Calculated properties

When a sheet of ZrBrCl (space group P21/m) (2 layers) is calculated with r²SCAN+D3(BJ)-ATM (remark: doubtful), the mean electron effective mass is 0.55 m_e.
We ran LDA on a TiWNi2Si2(010) slab (space group P2_1/m) (slab thickness = 9.0 Å) and found that its density of states within about 0.2 eV of the Fermi level is 0.743 states/eV per atom.
When a PdNi4(110) slab (space group I4/m) (slab thickness = 12.0 Å) is calculated with r²SCAN, the mean distance to the nearest neighbour is 2.442 Å, the distance between the film's outermost nuclei is 10.98 Å and the shortest distance between two atoms is 2.410 Å.
When N substituting for O (site 3 of 8) in Y2TaNbO8 (space group P1) (1 in 24) is calculated with r²SCAN+rVV10, the calculated widest gap near the Fermi level is 2.054 eV and the calculated gap between filled and empty levels is 1.251 eV.
When HfSSe (space group Cm) is calculated with r²SCAN+D3(BJ), the formation energy is -1.7 eV/atom.
We ran r²SCAN+SOC on the (010) surface of Ca3PdCu (space group P21/m) (4.2 Å film) (remark: doubtful: it includes the strain energy of another functional's geometry) and found that its surface energy is 0.6 J/m2.
When Mn2ZrGe2 (space group I4/mmm) is calculated with PBEsol, the lowest optical phonon at the zone centre (negative if imaginary) is 140.1 cm⁻¹.
When a Nb3Ni2(110) slab (space group I4/mmm) (slab thickness = 9.0 Å) is calculated with OFR2, the calculated band gap is 0.0 eV.
When substitutional Pt in fcc iron (space group Fm-3m) (substitution level 1/27) is calculated with optB88-vdW (remark: doubtful: it includes the strain energy of another functional's geometry), the substitution energy is -0.6 eV.
When MgCd3ZnTe5 (space group R3m) is calculated with r²SCAN, the mean electron effective mass is 0.12 m_e.
We ran HSE06 on BaSrCaTcO6 (space group I-4) and found that its density of states within about 0.4 eV of the Fermi level is 0.480 states/eV per atom.
We ran SevenNet-l3i5 (machine-learned potential) on Y3Cu4Zn2 (space group C2/m) and found that its shear modulus (Hill average) is 19.88 GPa, its Young's modulus (Hill average) is 54.80 GPa, its Poisson's ratio (Hill average) is 0.378, its longitudinal speed of sound in a polycrystal is 4.001 km/s, its transverse speed of sound in a polycrystal is 1.771 km/s and its elastic Debye temperature is 223.2 K.
When a Cs2SnBrI3(100) slab (space group Immm) (slab thickness = 11.5 Å) is calculated with AM05, the ionization energy is 4.4 eV.
We ran r²SCAN on the (110) surface of antifluorite Mg2Ge (space group Fm-3m) (13.5 Å film) and found that its ionization energy is 4.0 eV.
We ran r²SCAN on a TiFe2Rh(110) slab (space group F-43m) (slab thickness = 4.2 Å) (remark: doubtful) and found that its work function is 4.4 eV.
When Al replacing Ga (9-fold site) in Y4PtGa12 (space group Im-3m) (substitution level 1/24) is calculated with r²SCAN, the density of states within about 0.4 eV of the Fermi level is 0.226 states/eV per atom.
When Ir4Co (space group I4/m) is calculated with PBEsol, the density of states within about 0.4 eV of the Fermi level is 1.131 states/eV per atom, the spin polarisation near the Fermi level is -1.25 % and the largest spin moment on one atom is 1.087 μB.
When Cd4ZnSTe4 (space group Imm2) is calculated with HSE06, the calculated band gap is 1.6 eV.
We ran r²SCAN+rVV10 on CrRu5Al4 (space group P4/mmm) and found that its net magnetic moment is 0.1 μB/atom.
We ran r²SCAN+SOC on the (110) surface of Y5PdAl4 (space group P4/mmm) (5.0 Å film) (remark: doubtful: it includes the strain energy of another functional's geometry) and found that its surface energy is 1.1 J/m2.
When MgCd4Se2Te3 (space group R3m) is calculated with PET-MAD-S 1.6 (machine-learned potential), the bulk modulus is 40 GPa.
When the (110) surface of Fr4HfTe4 (space group I-42m) (5.5 Å film) is calculated with r²SCAN, the surface energy is 0.2 J/m2.
When a neutral Ca-on-Au antisite defect in CaMg2Au2 (space group P4/mmm) (30 atoms per supercell, pure elements as reference) is calculated with HSE06 (remark: doubtful: it includes the strain energy of another functional's geometry), the formation energy is 2.1 eV.
When Sc2S2BrI (space group Pmm2) is calculated with GLLB-SC (remark: doubtful), the mean electron effective mass is 0.85 m_e.